Computed values

formula; symmetry; case; theory; remark; result
AcOsGe3; Pm-3n; (100) surface, another cut; r2SCAN; -; surface energy per unit area 1.01 J m-2
AgNb₂O₆; Pbcn; -; r2SCAN; -; cell volume per atom 12.4 A^3/atom
Mg₆TiO₈; Cmcm; (120) slab; r2SCAN; -; IP 5.48 eV
SrSnAs₂; C2/c; -; r2SCAN+rVV10; -; formation energy from the elements -0.73 eV atom⁻¹
CsTeO₂F; P2₁/c; -; DD-RSH-CAM with spin-orbit coupling; -; computed band gap 7.02 eV
CuBS2; I-42d; (110) surface, against: water; band alignment (HSE06, as a correction to r2SCAN+rVV10); -; "band-edge margin for hydrogen production at pH 7 with the HSE06 hybrid functional 0.87 eV; HSE06 driving force for water oxidation at pH 7 0.64 eV; HSE06 limiting driving force for water splitting at pH 7 on the most stable surface 0.64 eV"
Ba₄Eu₄Zn₃PtO₁₅; P6₃mc; -; r2SCAN; -; "mass density 7.50 g/cm3; formation energy with respect to competing phases 7 meV/atom; cohesive energy (E_coh) 5.08 eV atom⁻¹"
AuGeAsTe; R3m; -; r2SCAN+rVV10; -; bulk modulus B 62 GPa
NaAgAu₂Ti₂O₆; C2; -; r2SCAN; -; magnetic moment per atom 0.00 μB/atom
ScAsO₄; P2₁/c; -; r2SCAN+rVV10; -; "conduction-band density of states effective mass 0.56 m_0; DOS effective mass md* for holes 2.27 m_0; minimum energy separation to the next conduction band for states near the CBM 0.95 eV; m*e along the lightest axis 0.48 m_0; largest principal value of the conduction-band effective mass tensor 0.72 m_0; splitting between the spin-up and spin-down conduction band minima 0.00 eV"
Sc₂₇GeN₂₄; P4mm; -; r2SCAN; -; cell volume per atom 12.2 A^3/atom
Ag₂Ru₂O₇; Imma; -; r2SCAN; the magnetic order is undecided; "maximum local magnetic moment 0.97 μB; magnetization 0.11 T; magnitude of the spin polarization at the Fermi level 14 %"
Ba₃Sr₉Bi₄Br₁₂; C2; -; HSE06; -; computed band gap 1.95 eV
Hg2Mo2O7; P-1; -; HSE06; -; computed band gap 2.82 eV
LiMgGeO₂(BO₃); Pbam; -; r2SCAN+rVV10; -; bulk modulus B 158 GPa
Ta₅V₁₆S₄₀; P2/m; -; r2SCAN; -; "mass density 4.31 g/cm3; formation energy with respect to competing phases 13 meV/atom; cohesive energy (E_coh) 4.93 eV atom⁻¹; electronic density of states at the Fermi level N(EF) 0.20 per eV per atom"
AlTaO₄; I4₁md; -; LDA; -; formation energy from the elements -3.25 eV atom⁻¹
ScNi4Si; Cccm; (112) surface, no spin; r2SCAN; -; surface energy per unit area 2.21 J m-2
AgCSO₃F₃; R3̄; -; r2SCAN+rVV10; -; formation energy from the elements -1.35 eV atom⁻¹
Sn₇Ge₉O₂₄; R3; -; evGW0; -; computed band gap 4.22 eV
Y₂Ge₃Te₆; C2/m; -; the study of doping limits (r2SCAN+rVV10, against HSE06's band edges); -; "lowest Fermi level attainable by p-type doping, referenced to the VBM 0.47 eV; n-type pinning energy below the CBM 1.40 eV; lower of the n-type and p-type doping limits 0.47 eV"
Sb₂TeSe₂; Pnma; -; HSE06; -; "computed min. direct gap 1.10 eV; computed Eg^SOC 0.88 eV"
Eu4ZrN4; C2/m; (20-1) surface; r2SCAN; -; WF 2.48 eV
CuInI₂; I4̄2d; -; HSE06+D3; -; magnetic moment per atom 0.00 μB/atom